Computed values

At the r²SCAN+rVV10 level, a surface O atom (bonded to H and 3 In; 0.1 Å above the adsorbate-free surface's top heavy atom) beside reacted H2S (split into SH (on In) and H (on O)) on bixbyite In$_2$O$_3$ exposing an adsorbate-free (111) plane (coverage 0.56 × 10¹⁴ cm⁻²) (remark: other products may be lower) shows a r(O-H) of 0.96 Å, a minimum O–In bond length of 2.28 Å and a d$_{max}$(O–In) of 2.32 Å. At the r²SCAN+rVV10 level, an O atom (bonded to H and C, and to Al of the surface; donating an H bond to O) of intact adsorbed EtOH on clean α-Al$_2$O$_3$(1$\bar{1}$02) surface (coverage 0.82 × 10¹⁴ cm⁻²) shows a r(O-H) of 1.03 Å, a r(O-C) of 1.44 Å, a bond length between adsorbate O and surface Al of 1.91 Å, a H···O hydrogen-bond length (as donor) of 1.59 Å and a vertical offset Δz from the highest non-H atom of the pre-adsorption surface of 1.4 Å. According to r²SCAN+rVV10, a surface O atom (bonded to H and Si, and to V of the adsorbate; 0.2 Å below the adsorbate-free surface's top heavy atom) beside the adsorbed product of the step O-VOCl2* + H → O-VOCl* + HCl (earlier: VOCl3 binds at O-H and loses Cl as HCl) on α-cristobalite SiO$_2$ (101) with silanol number α$_{OH}$ = 4.9 nm⁻² (single silanols) (coverage 0.61 × 10¹⁴ cm⁻²) (remark: the product may have lower forms) has a r(O-H) of 0.97 Å, a r(O-Si) of 1.69 Å and a substrate–adsorbate bond distance d(O–V) of 2.06 Å. According to r²SCAN+rVV10, a surface O atom (bonded to H and Ti, and to B of the adsorbate; donating an H bond to O; 0.1 Å below the adsorbate-free surface's top heavy atom) beside intact adsorbed BF3 on hydroxyl-covered anatase TiO$_2$(001) with a terminal OH density of 4.7 × 10¹⁴ cm⁻² (coverage 0.78 × 10¹⁴ cm⁻²) (remark: the real surface's full reconstruction is left out) has a r(O-H) of 1.03 Å, a r(O-Ti) of 1.88 Å, a r(O_surf–B_ads) of 1.55 Å and a H···O hydrogen-bond length (as donor) of 1.44 Å. At the r²SCAN+rVV10 level, a surface O atom (bonded to H and 3 Hf; donating an H bond to Cl; 1.2 Å below the adsorbate-free surface's top heavy atom) beside reacted WCl6 (split into Cl5W (on Hf and O) and Cl (on Hf)) on hydroxylated monoclinic HfO$_2$($\bar{1}$11) surface (2.3 terminal OH/nm², 2.3 bridging OH/nm²) (coverage 0.76 × 10¹⁴ cm⁻²) (remark: other products may be lower) shows a r(O-H) of 0.97 Å, a minimum O–Hf bond length of 2.26 Å, a d$_{max}$(O–Hf) of 2.35 Å and a H···Cl hydrogen-bond length (as donor) of 2.26 Å. According to r²SCAN+rVV10, a surface O atom (bonded to H and Zr, and to Si of the adsorbate; 0.4 Å above the adsorbate-free surface's top heavy atom) beside intact adsorbed SiF4 on hydroxylated monoclinic ZrO$_2$($\bar{1}$11) surface (4.5 bridging OH/nm²) (coverage 0.75 × 10¹⁴ cm⁻²) (remark: a bond of the surface opens) has a r(O-H) of 0.96 Å, a r(O-Zr) of 2.16 Å and a r(O_surf–Si_ads) of 1.80 Å. According to r²SCAN+rVV10, a surface O atom (bonded to H and 3 Y; 0.3 Å below the adsorbate-free surface's top heavy atom) beside reacted SiMe3Cl (split into C3H9Si (on O) and Cl (on Y)) on hydroxylated bixbyite Y2O3(111), with 3.1 bridging OH per nm² (coverage 0.52 per nm²) (remark: other products may be lower) has a r(O-H) of 0.96 Å, a minimum O–Y bond length of 2.38 Å and a d$_{max}$(O–Y) of 2.46 Å.